First-principles data

gaseous Al(tBu)Cl2, name: (tert-butyl)dichloroaluminium by G0W0@ωB97X-D3(BJ)//ωB97X-D3(BJ) (remark: not checked against measurements) -> binding energy of occupied level 8, counted from the highest, with levels of like energy grouped 14.1 eV, binding energy of occupied level 9, counted from the highest, with levels of like energy grouped 14.7 eV, binding energy of occupied level 10, counted from the highest, with levels of like energy grouped 15.4 eV, binding energy of occupied level 11, counted from the highest, with levels of like energy grouped 16.2 eV, binding energy of occupied level 12, counted from the highest, with levels of like energy grouped 18.4 eV, binding energy of occupied level 13, counted from the highest, with levels of like energy grouped 22.6 eV
gaseous PBr3, name: phosphorus tribromide by G0W0@ωB97X-D3(BJ)//ωB97X-D3(BJ) (remark: not checked against measurements) -> binding energy of occupied level 8, counted from the highest, with levels of like energy grouped 24.6 eV, binding energy of occupied level 9, counted from the highest, with levels of like energy grouped 26.1 eV
gaseous Mg(O2CH)2, name: bis(formato)magnesium by G0W0@ωB97X-D3(BJ)//ωB97X-D3(BJ) (remark: not checked against measurements) -> binding energy of occupied level 8, counted from the highest, with levels of like energy grouped 31.0 eV, binding energy of occupied level 9, counted from the highest, with levels of like energy grouped 34.0 eV
gaseous GeBrI, name: bromoiodogermylene by G0W0@ωB97X-D3(BJ)//ωB97X-D3(BJ) (remark: not checked against measurements) -> binding energy of occupied level 8, counted from the highest, with levels of like energy grouped 21.3 eV, binding energy of occupied level 9, counted from the highest, with levels of like energy grouped 24.2 eV
gaseous AlCl2(SH), name: dichloro(sulfanyl)aluminium by G0W0@ωB97X-D3(BJ)//ωB97X-D3(BJ) (remark: not checked against measurements) -> binding energy of occupied level 8, counted from the highest, with levels of like energy grouped 22.9 eV, binding energy of occupied level 9, counted from the highest, with levels of like energy grouped 25.4 eV
gaseous InMe2(OtBu), name: (tert-butoxo)dimethylindium by G0W0@ωB97X-D3(BJ)//ωB97X-D3(BJ) (remark: not checked against measurements) -> binding energy of occupied level 8, counted from the highest, with levels of like energy grouped 14.1 eV, binding energy of occupied level 9, counted from the highest, with levels of like energy grouped 15.1 eV, binding energy of occupied level 10, counted from the highest, with levels of like energy grouped 15.4 eV, binding energy of occupied level 11, counted from the highest, with levels of like energy grouped 17.8 eV, binding energy of occupied level 12, counted from the highest, with levels of like energy grouped 21.7 eV, binding energy of occupied level 13, counted from the highest, with levels of like energy grouped 22.1 eV
gaseous AlMe2Ph, name: dimethyl(phenyl)aluminium by G0W0@ωB97X-D3(BJ)//ωB97X-D3(BJ) (remark: not checked against measurements) -> binding energy of occupied level 8, counted from the highest, with levels of like energy grouped 14.0 eV, binding energy of occupied level 9, counted from the highest, with levels of like energy grouped 14.3 eV, binding energy of occupied level 10, counted from the highest, with levels of like energy grouped 14.8 eV, binding energy of occupied level 11, counted from the highest, with levels of like energy grouped 15.3 eV, binding energy of occupied level 12, counted from the highest, with levels of like energy grouped 17.0 eV, binding energy of occupied level 13, counted from the highest, with levels of like energy grouped 19.3 eV
gaseous In(OH)(Me-amd)2, name: bis(N,N'-dimethylacetamidinato)(hydroxo)indium by G0W0@ωB97X-D3(BJ)//ωB97X-D3(BJ) (remark: not checked against measurements) -> binding energy of occupied level 8, counted from the highest, with levels of like energy grouped 13.5 eV, binding energy of occupied level 9, counted from the highest, with levels of like energy grouped 14.0 eV, binding energy of occupied level 10, counted from the highest, with levels of like energy grouped 14.1 eV, binding energy of occupied level 11, counted from the highest, with levels of like energy grouped 14.3 eV, binding energy of occupied level 12, counted from the highest, with levels of like energy grouped 14.7 eV, binding energy of occupied level 13, counted from the highest, with levels of like energy grouped 15.5 eV
gaseous GaCl(PH3), name: chloro(phosphine)gallium by G0W0@ωB97X-D3(BJ)//ωB97X-D3(BJ) (remark: not checked against measurements) -> binding energy of occupied level 8, counted from the highest, with levels of like energy grouped 21.3 eV, binding energy of occupied level 9, counted from the highest, with levels of like energy grouped 23.8 eV, binding energy of occupied level 10, counted from the highest, with levels of like energy grouped 26.1 eV, binding energy of occupied level 11, counted from the highest, with levels of like energy grouped 26.4 eV
gaseous Bi(NMe2)3, name: tris(dimethylamido)bismuth by G0W0@ωB97X-D3(BJ)//ωB97X-D3(BJ) (remark: not checked against measurements) -> binding energy of occupied level 8, counted from the highest, with levels of like energy grouped 13.5 eV, binding energy of occupied level 9, counted from the highest, with levels of like energy grouped 13.7 eV, binding energy of occupied level 10, counted from the highest, with levels of like energy grouped 14.3 eV, binding energy of occupied level 11, counted from the highest, with levels of like energy grouped 14.4 eV, binding energy of occupied level 12, counted from the highest, with levels of like energy grouped 14.7 eV, binding energy of occupied level 13, counted from the highest, with levels of like energy grouped 15.0 eV
gaseous InF3(NHMe2), name: (dimethylamine)trifluoroindium by G0W0@ωB97X-D3(BJ)//ωB97X-D3(BJ) (remark: not checked against measurements) -> binding energy of occupied level 8, counted from the highest, with levels of like energy grouped 15.6 eV, binding energy of occupied level 9, counted from the highest, with levels of like energy grouped 16.9 eV, binding energy of occupied level 10, counted from the highest, with levels of like energy grouped 17.7 eV, binding energy of occupied level 11, counted from the highest, with levels of like energy grouped 18.7 eV, binding energy of occupied level 12, counted from the highest, with levels of like energy grouped 22.8 eV, binding energy of occupied level 13, counted from the highest, with levels of like energy grouped 24.6 eV
gaseous GeF4(OH2), name: aquatetrafluorogermanium by G0W0@ωB97X-D3(BJ)//ωB97X-D3(BJ) (remark: not checked against measurements) -> binding energy of occupied level 8, counted from the highest, with levels of like energy grouped 20.7 eV, binding energy of occupied level 9, counted from the highest, with levels of like energy grouped 21.1 eV, binding energy of occupied level 10, counted from the highest, with levels of like energy grouped 34.6 eV, binding energy of occupied level 11, counted from the highest, with levels of like energy grouped 36.7 eV, binding energy of occupied level 12, counted from the highest, with levels of like energy grouped 37.5 eV
gaseous SnCl4(thf), name: tetrachloro(tetrahydrofuran)tin by G0W0@ωB97X-D3(BJ)//ωB97X-D3(BJ) (remark: not checked against measurements) -> binding energy of occupied level 8, counted from the highest, with levels of like energy grouped 13.2 eV, binding energy of occupied level 9, counted from the highest, with levels of like energy grouped 13.6 eV, binding energy of occupied level 10, counted from the highest, with levels of like energy grouped 13.8 eV, binding energy of occupied level 11, counted from the highest, with levels of like energy grouped 14.2 eV, binding energy of occupied level 12, counted from the highest, with levels of like energy grouped 15.2 eV, binding energy of occupied level 13, counted from the highest, with levels of like energy grouped 16.0 eV
gaseous GaMe(NH2)2, name: diamido(methyl)gallium by G0W0@ωB97X-D3(BJ)//ωB97X-D3(BJ) (remark: not checked against measurements) -> binding energy of occupied level 8, counted from the highest, with levels of like energy grouped 22.1 eV, binding energy of occupied level 9, counted from the highest, with levels of like energy grouped 24.9 eV, binding energy of occupied level 10, counted from the highest, with levels of like energy grouped 25.5 eV, binding energy of occupied level 11, counted from the highest, with levels of like energy grouped 26.4 eV, binding energy of occupied level 12, counted from the highest, with levels of like energy grouped 26.4 eV
gaseous PHF2, name: difluorophosphine by G0W0@ωB97X-D3(BJ)//ωB97X-D3(BJ) (remark: not checked against measurements) -> binding energy of occupied level 8, counted from the highest, with levels of like energy grouped 22.1 eV, binding energy of occupied level 9, counted from the highest, with levels of like energy grouped 37.9 eV, binding energy of occupied level 10, counted from the highest, with levels of like energy grouped 38.7 eV
gaseous MgCl(NHtBu), name: (tert-butylamido)chloromagnesium by G0W0@ωB97X-D3(BJ)//ωB97X-D3(BJ) (remark: not checked against measurements) -> binding energy of occupied level 8, counted from the highest, with levels of like energy grouped 14.0 eV, binding energy of occupied level 9, counted from the highest, with levels of like energy grouped 14.5 eV, binding energy of occupied level 10, counted from the highest, with levels of like energy grouped 15.4 eV, binding energy of occupied level 11, counted from the highest, with levels of like energy grouped 15.8 eV, binding energy of occupied level 12, counted from the highest, with levels of like energy grouped 16.3 eV, binding energy of occupied level 13, counted from the highest, with levels of like energy grouped 18.4 eV